According to r2SCAN meta-GGA, a Ru2CuAl6(100) slab (C2/m) (12.5 Å thick) has a surface formation energy of 1.70 J m⁻².

According to DFT (PBEsol), the (11-20) surface plane of aluminium monoxycarbide (Al2CO) (P-6m2) (6.9 Å thick) (remark: doubtful: it includes the strain energy of another functional's geometry) has a surface formation energy of 1.34 J m⁻².

According to DFT (PBEsol), a MoNi4(110) slab (I4/m) (4.1 Å thick) (remark: doubtful: it includes the strain energy of another functional's geometry) has a surface formation energy of 2.90 J m⁻².

According to PET-OMat-S (machine-learned potential), the (10-10) surface of w-BN (P63mc) (6.6 Å film) has a surface formation energy of -0.57 J m⁻².

According to PW91, the (100) surface of Pb4S2SeTe (C2/m) (14.1 Å film) (remark: doubtful: it includes the strain energy of another functional's geometry) has a surface formation energy of 0.38 J m⁻².

According to DFT (PBEsol), a ZrV2CN2(11-20) slab (P3m1) (6.1 Å thick) has a surface formation energy of 2.40 J m⁻².

At the MACE-MPA-0 (machine-learned potential) level, a B27 iron monoboride(001) slab (6.0 Å thick) shows a surface formation energy of 2.80 J m⁻².

According to PET-OMAD-S (machine-learned potential), a Ti2VMoN2(100) slab (Imm2) (4.0 Å thick) has a surface formation energy of 2.02 J m⁻².

At the PET-MAD-S 1.6 (machine-learned potential) level, an YSc2InN4(100) slab (I-4m2) (6.9 Å thick) shows a surface formation energy of 1.17 J m⁻².

According to DFT-LDA, an Al2NP(11-20) slab (P3m1) (6.9 Å thick) (remark: doubtful: it includes the strain energy of another functional's geometry) has a surface formation energy of 0.67 J m⁻².

According to DFT (PBE), a Mg2CdZnO4(010) slab (Amm2) (16.0 Å thick) has a surface formation energy of 0.88 J m⁻².

At the SevenNet-0 (machine-learned potential) level, a Ti3TaNi2Al6(100) slab (P2/m) (13.5 Å thick) shows a surface formation energy of 1.42 J m⁻².

At the DFT (PBE) level, the (10-10) surface of anti-CdI2-type Ti2O (P-3m1) (7.7 Å film) shows a surface formation energy of 2.60 J m⁻².

At the DFT (PBE) level, a rock-salt scandium monophosphide(001) slab (Fm-3m) (10.6 Å thick) shows a surface formation energy of 0.75 J m⁻².

At the DFT (PBE) level, the (001) surface of Hf2TiC3 (Immm) (9.6 Å film) (remark: doubtful: it includes the strain energy of another functional's geometry) shows a surface formation energy of 3.58 J m⁻².

According to DFT (PBEsol), the (100) surface of Fe2Co4Ni (C2/m) (14.9 Å film) has a surface formation energy of 2.97 J m⁻².

At the DFT (PBE) level, an alpha-plumbous fluoride(001) slab (Pnma) (3.9 Å thick) shows a surface formation energy of 0.16 J m⁻².

According to vdW-DF, a TiPdSi2(100) slab (Pmn2_1) (7.8 Å thick) (remark: doubtful: it includes the strain energy of another functional's geometry) has a surface formation energy of 0.98 J m⁻².

According to DFT (PBEsol), a RuB2-type osmium diboride(100) slab (7.2 Å thick) has a surface formation energy of 2.89 J m⁻².

According to DFT (PBEsol), a bcc elemental tantalum(110) slab (9.3 Å thick) has a surface formation energy of 2.59 J m⁻². In the lab, Ta (Im-3m) shows a mean surface energy of 2.5 J/m² (solid at melting point).

According to PBE+D3(BJ), the (11-20) surface plane of lithium indium ditelluride (LiInTe2) (P3m1) (6.8 Å thick) (remark: doubtful: it includes the strain energy of another functional's geometry) has a surface formation energy of 0.39 J m⁻².

According to r2SCAN meta-GGA, the (110) surface plane of thorium (Th) (Fm-3m) (10.5 Å thick) has a surface formation energy of 1.36 J m⁻².

At the r2SCAN meta-GGA level, a MgAg2Cd(110) slab (Fm-3m) (4.7 Å thick) (remark: doubtful: it includes the strain energy of another functional's geometry) shows a surface formation energy of 0.83 J m⁻².

At the DFT-LDA level, a CoNiAl2(110) slab (P4/mmm) (4.1 Å thick) (remark: doubtful: it includes the strain energy of another functional's geometry) shows a surface formation energy of 2.32 J m⁻².